First-principles data

Crystal & Space group & Case & Functional & Remark & CBM effective mass [m_0] \\
\hline
Cs2 Pd1 S2 & Immm, no. 71 & using the Cs2PdSe2 cell parameters & GGA-PBEsol & doubtful & 1.21 \\
Cu2 Ga1 S4 V1 & I-4, no. 82 & - & HSE & - & 1.04 \\
Li5NCl2 & Immm & - & LAK & - & 0.46 \\
Se8 W2 Zr1 & P-3m1, no. 164 & - & r²SCAN+D3(BJ) & doubtful & 0.71 \\
SbS2 & C2/m & - & DFT-LDA & - & 0.31 \\
N4 S3 Se1 Sr10 & P1, no. 1 & - & r²SCAN+D3(BJ) & - & 0.31 \\
P8 S9 & R-3m, no. 166 & - & r²SCAN+D3(BJ) & - & 0.91 \\
Cd3 Se3 Te2 Zn2 & Cm, no. 8 & - & GLLB-SC & - & 0.09 \\
Ca1 S4 W1 & P2/c, no. 13 & - & GGA-PBEsol & doubtful: the gap is so narrow that the bands may be inverted & 1.28 \\
carbon tetrafluoride & Cmc2_1, no. 36 & under 3 GPa pressure & r²SCAN+rVV10 & - & 0.65 \\
BaAg2GeS3Se & P21 & - & GGA-PBEsol & - & 0.32 \\
Cl2 H5 N1 & Imm2, no. 44 & applied [010]–[001] shear of +1.8% & HLE17 & - & 0.55 \\
C6HI2N3O6 & C2, no. 5 & under 1.5 GPa pressure & rVV10 & - & 3.00 \\
Ge1 O6 Ta1 Y1 & P312, no. 149 & under biaxial strain of -3% in the (0001) plane & GGA-PBEsol & doubtful & 0.71 \\
Ba1 N2 Zr1 & P4/nmm, no. 129 & +1.5% uniaxial strain parallel to [001] & r²SCAN+rVV10 & - & 0.32 \\
Al7 P6 Sb1 & Cm, no. 8 & +0.75% uniaxial strain parallel to [010] & GGA-PBEsol & - & 0.32 \\